Calculated properties

| Formula | Symmetry | Case | Method | Remark | Result |
|---|---|---|---|---|---|
| MoP | #187 | WC structure, sheared on the (0001) plane in the [1-100] direction, all other stresses zero | DFT (PBEsol) | not checked against measurements | critical engineering shear strain at the stress peak 17.5 % |
| CoSi2 | #225 | fluorite phase, (111)[1-10] shear deformation with the remaining strain components free to relax | r2SCAN meta-GGA | not checked against measurements; in r2SCAN an instability sets in before the peak | critical engineering shear strain at the stress peak 36.8 % |
| In2O3 | #206 | bixbyite-type, (011)[11-1] shear, remaining stresses relaxed | DFT (PBEsol) | not checked against measurements; earlier instabilities weren't tested | critical engineering shear strain at the stress peak 26.2 % |
| IrSi | Pnma | MnP-type structure, axes b < a < c, in shear on (100) along [010], other stresses relaxed | r2SCAN meta-GGA | not checked against measurements | critical engineering shear strain at the stress peak 14 % |
| CuZn | Pm-3m | in shear on (110) along [1-11], other stresses relaxed | RPBE | not checked against measurements; so low a stress is rough, and there may be a later peak | critical engineering shear strain at the stress peak 4.4 % |
| Re | #194 | pure shear stress on the (0001) plane in the [1-100] direction | RPBE | not checked against measurements; in r2SCAN the structure is unstable, or nearly so, even before it's strained; earlier instabilities weren't tested | critical engineering shear strain at the stress peak 8.3 % |
| ZrN | #225 | pure shear stress on the (110) plane in the [001] direction | RPBE | not checked against measurements; in r2SCAN an instability sets in before the peak | critical engineering shear strain at the stress peak 40.2 % |
| Sn | I41/amd | white-tin-type structure, in shear on (010) along [100], other stresses relaxed | r2SCAN meta-GGA | not checked against measurements | critical engineering shear strain at the stress peak 15.8 % |
| MgF2 | P42/mnm | rutile-type structure, in shear on (010) along [001], other stresses relaxed | RPBE | not checked against measurements | critical engineering shear strain at the stress peak 33.3 % |
| AlN | #186 | ordered B-for-Al substitution (1 per 8 Al sites), wurtzite, charge-neutral Al7BN8 supercell, space group P3m1, (10-10)[-12-10] shear, other stress components relaxed | r2SCAN meta-GGA | not checked against measurements; the structure may change to another form before the highest stress; earlier instabilities weren't tested | critical engineering shear strain at the stress peak 20 %; solute-induced relative change in the ideal shear strength (ISS) of the host -18.4 % |
| BAs | F-43m | in shear on (001) along [110], other stresses relaxed | RPBE | not checked against measurements | critical engineering shear strain at the stress peak 24.5 % |
| Ti5Si3 | #193 | Mn5Si3 structure, sheared on the (01-10) plane in the [2-1-10] direction, all other stresses zero | RPBE | not checked against measurements | critical engineering shear strain at the stress peak 28 % |
| SiC | #216 | pure shear stress on the (110) plane in the [001] direction | DFT (PBEsol) | not checked against measurements | critical engineering shear strain at the stress peak 28 % |
| NiAl | Pm-3m | in shear on (112) along [11-1], other stresses relaxed | r2SCAN meta-GGA | not checked against measurements; in r2SCAN an instability sets in before the peak | critical engineering shear strain at the stress peak 31.5 % |
| Cu3Sn | Pmmn | D0a structure, axes b < c < a, in shear on (010) along [001], other stresses relaxed | r2SCAN meta-GGA | not checked against measurements | critical engineering shear strain at the stress peak 12.2 % |